Simulation summary

ωB97X-D3(BJ) predicts that gaseous AsI⁺ (doublet, cation of: arsenic monoiodide) has a zero-point energy EZP of 0.021 eV and a harmonic vibrational frequency of 346 1/cm.

r2SCAN+rVV10 predicts that the reaction [C2H3O2]* + HfCp(NMe2)3 → NMe2* + [C2H3O2]Hf(C5H5)(NMe2)2* (HfCp(NMe2)3 = (cyclopentadienyl)tris(dimethylamido)hafnium) at a full inhibitor layer of acetic acid (bound by AcOH → C2H3O2* + ½ H2; 7.6 per nm²) on Ru(0001) (clean surface) (A = 1.57 nm² per cell) (remark: not checked against measurements; from a constrained structure, not a true saddle) has a transition-state level, with the zero of energy at the separated reactants of 4.98 eV and an energy barrier with respect to the adsorbed state of 5.58 eV.

rev-vdW-DF2//r2SCAN+rVV10 gives the reaction N (adatom) + As (top layer) → N (top layer) + As (adatom) (an adatom's exchange into the top layer) on clean 2×1 Si(001) with all top-layer sites occupied by arsenic (A = 2.36 nm² per surface cell) (remark: not checked against measurements) an activation barrier from an intermediate of 0.57 eV and an energy barrier of the reverse step of 1.41 eV.

HISS predicts that the Ru(Al) defect in α-Al₂O₃ [R3̄c] (N↑ − N↓ equivalent to 0 μB at q = -1 and 1 μB at q = -2) (remark: one charge is never the lowest (negative U); such values missed their lab check) has a lattice relaxation energy in charge state -1, starting from the relaxed structure of charge state -2 of 1.76 eV, a S (q = -1, from the q = -2 geometry) of 24, an effective vibrational quantum ħΩ at charge -1 along the generalized coordinate Q between charge states -1 and -2 of 67 meV, a lattice relaxation energy in charge state -2, starting from the relaxed structure of charge state -1 of 1.75 eV, a S (q = -2, from the q = -1 geometry) of 26 and an effective vibrational quantum ħΩ at charge -2 along the generalized coordinate Q between charge states -1 and -2 of 61 meV.

DD-PBE0 on HSE06 geometries gives a vanadium-on-silicon substitution in alpha-quartz SiO₂ (charge 0, spin 1/2, about C2 symmetry, nucleus: Si with 4 O at 1.61 to 1.62 Å, 3.18 Å from the atom with the most spin, mean of 2 alike) (remark: the isotropic part lacks core polarization) a Si-29 contact hyperfine constant of -1.52 MHz and a b(²⁹Si) (A∥ = a + 2b) of -0.70 MHz.

ωB97M-V/C-PCM//B3LYP-D4 with no outer waters gives [Ga(H₂O)₆]³⁺(aq) + C₂H₄N₄(aq) ⇌ [Ga(C₂H₄N₄)(H₂O)₅]³⁺(aq) + H₂O (ligand, in any protonation state: 3-amino-1,2,4-triazole) (remark: the same calculation in ωB97M-V/SMD missed its lab check) a base-10 logarithm of the binding constant K at 25 °C of 6.1.

HSE06 at r2SCAN's lattice predicts that N(O)–N(O) in InGaZnO₄ [P2/m] (Ga and Zn ordered in rows, charge -1, C1 symmetry, local vibrational mode: the 2nd highest of 2) (remark: its lab check passed, but had no case like this; may lie within the host's longitudinal optical band) has a harmonic vibrational frequency of 716 1/cm.

r2SCAN+rVV10 predicts that a 4-atom Ir cluster on bare TiC(100) (lowest heaped or upright form) has a closest Ir···Ir contact within the cluster of 2.45 Å, a shortest distance to a surface C atom of 1.90 Å, a net Bader charge of the cluster of -0.77 e, a net Hirshfeld spin moment of the cluster of 2.6 Bohr magnetons and a metal–support adhesion energy of the whole cluster, with the free cluster held in its adsorbed shape (positive if bound) of 11.17 eV.

r2SCAN+rVV10 predicts that a slab model of the tetragonal ZrO₂ (101) surface (P42/nmc, free-standing, 5 cation layers) (NH₃ adsorbed on both surfaces at 1 per 45 Å² each, indexed to lattice parameters 3.6, 3.6 and 5.2 Å) (remark: not checked against measurements) has a mean d(M–NH₃) for surface NH₃ bonded to 1 cation of 2.35 Å, an average Bader charge per surface NH₃ with 1 cation neighbor of 0.07 e, an avg. bond length of surface O (CN = 2) of 2.08 Å, a mean Bader charge of 2-coordinate oxygen at the surface of -1.32 e, an avg. bond length of surface O (CN = 3) of 2.19 Å and a mean Bader charge of 3-coordinate oxygen at the surface of -1.34 e.

r²SCAN gives a self-supporting film (orientation (100), thickness 1.04 nm) of RuAl [Pm3̄m] (7 atomic layers, Al-terminated on both sides, ordered O adlayer of 5.6 atoms/nm² on the top surface) a Fermi-level DOS normalized per conductor atom of 0.457 states/(eV atom).

LAK predicts that fluorite-type PtGa₂ [Fm3̄m] (remark: not checked against measurements) has a specific Sharvin conductance, (001) plane of 0.937 ×10¹⁵ S/m², a specific Sharvin conductance, (110) plane of 0.889 ×10¹⁵ S/m², a specific Sharvin conductance, (111) plane of 0.929 ×10¹⁵ S/m² and an average Sharvin conductance per unit area over all plane orientations of 0.918 ×10¹⁵ S/m².

r²SCAN predicts that the Σ33 (441)[1-10] symmetric tilt grain boundary in bcc Mo (remark: this method missed its lab check) has a GB energy of 1.996 J m⁻² and an excess volume per unit interface area of 0.25 Å.

CCSD(T)//PBE0-D3(BJ) predicts that the gas-phase reaction Be(OiPr)2 → BeH(OiPr) + Me2CO (remark: not checked against measurements) has a reaction enthalpy at 298 K of 189.9 kJ mol⁻¹.

ωB97X-D3(BJ) gives gaseous AlCl2(SH) (name: dichloro(sulfanyl)aluminium) a central atom–ligand distance d(Al–Cl) of 2.077 Å, a distance between Al and S of 2.150 Å, an angle subtended at Al by two Cl atoms of 120 °, a smallest ∠(Cl–Al–S) of 119 ° and a widest Cl–Al–S angle of 121 °.

LDA predicts that zinc blende Al0.75Sc0.25N with B on 12.5% of the cation sites (stress-free, one quasi-random Al30Sc12B6N48 cell) (remark: not checked against measurements) has an energy difference from the wurtzite phase, E − E_wurtzite of 79.3 meV per formula unit.

one-shot HSE06 on r2SCAN+rVV10 orbitals and geometries predicts that a free-standing (111) slab of monoclinic (P21/c) HfO₂ with 8 cation layers (in-plane lattice constants optimized, areas taken before relaxation, unpassivated) (remark: not checked against measurements; the k-mesh can miss a band edge) has an electron affinity measured from the bulk EC to the mean of the two surface vacuum levels of 2.36 eV.